First-principles data

Task: estimate the vdW-DF3-opt1 result for the (11-20) surface of CaLaPd2As2 (P-3m1) (8.6 Å film) (remark: doubtful: it includes the strain energy of another functional's geometry).
Answer: surface energy 1.3 J/m²